First-principles data

Zn in place of one Ir atom 4.6 Å below the stepped Ir(211) surface / rev-vdW-DF2 / signed vertical distance of Zn above the clean slab's top atoms -4.60 Å / Δr(Zn) relative to the lattice site 0.01 Å / minimum Zn–Ir interatomic distance 2.72 Å / Bader effective charge of Zn 0.59 e / largest shift in a host atom's position 0.03 Å
Zn in place of one Mo atom 4.0 Å below the stepped Mo(321) surface / rev-vdW-DF2 / signed vertical distance of Zn above the clean slab's top atoms -4.03 Å / Δr(Zn) relative to the lattice site 0.03 Å / minimum Zn–Mo interatomic distance 2.74 Å / Bader effective charge of Zn -0.13 e / largest shift in a host atom's position 0.07 Å
one zinc atom incorporated on the rhodium sublattice of RhAl at 0.2 Å below the Al/Rh-terminated (110) face / rev-vdW-DF2 / signed vertical distance of Zn above the clean slab's top atoms 0.27 Å / Δr(Zn) relative to the lattice site 0.46 Å / minimum Zn–Al interatomic distance 2.69 Å / minimum Zn–Rh interatomic distance 2.88 Å / Bader effective charge of Zn -0.24 e / largest shift in a host atom's position 0.15 Å
Zn in place of one Nb atom 2.2 Å below the Nb(110) surface / rev-vdW-DF2 / signed vertical distance of Zn above the clean slab's top atoms -2.30 Å / Δr(Zn) relative to the lattice site 0.06 Å / minimum Zn–Nb interatomic distance 2.82 Å / Bader effective charge of Zn -0.51 e / largest shift in a host atom's position 0.09 Å
one zinc atom incorporated on the iridium sublattice of IrAl at 2.3 Å below the Al/Ir-terminated (110) face / rev-vdW-DF2 / signed vertical distance of Zn above the clean slab's top atoms -2.08 Å / Δr(Zn) relative to the lattice site 0.26 Å / minimum Zn–Al interatomic distance 2.65 Å / minimum Zn–Ir interatomic distance 2.77 Å / Bader effective charge of Zn -0.04 e / largest shift in a host atom's position 0.21 Å
Zn in place of one Ru atom 0.7 Å below the Ru(10-10) surface / rev-vdW-DF2 / signed vertical distance of Zn above the clean slab's top atoms -0.44 Å / Δr(Zn) relative to the lattice site 0.25 Å / minimum Zn–Ru interatomic distance 2.63 Å / Bader effective charge of Zn 0.23 e / largest shift in a host atom's position 0.07 Å
Zn in place of one Ti atom 1.3 Å below the Al-terminated γ-TiAl(110) surface, indices of the four-atom cell / rev-vdW-DF2 / signed vertical distance of Zn above the clean slab's top atoms -0.92 Å / Δr(Zn) relative to the lattice site 0.39 Å / minimum Zn–Al interatomic distance 2.67 Å / minimum Zn–Ti interatomic distance 2.79 Å / Bader effective charge of Zn -0.75 e / largest shift in a host atom's position 0.12 Å
Zn in place of one Si atom 0.6 Å below the Si-terminated hexagonal MoSi2(10-11) surface / rev-vdW-DF2 / signed vertical distance of Zn above the clean slab's top atoms -0.34 Å / Δr(Zn) relative to the lattice site 0.25 Å / minimum Zn–Si interatomic distance 2.59 Å / minimum Zn–Mo interatomic distance 2.68 Å / Bader effective charge of Zn 0.11 e / largest shift in a host atom's position 0.12 Å